{"compound": "indium aluminum phosphide (InAl4P5)", "space_group": "Imm2, no. 44", "method": "r2SCAN+D3(BJ)", "direction-averaged hole mass m_h (harmonic mean) [m_0]": 0.467}
{"compound": "KTlAu4Nb2S8", "space_group": "Pm, no. 6", "method": "vdW-DF-C09", "direction-averaged hole mass m_h (harmonic mean) [m_0]": 0.849}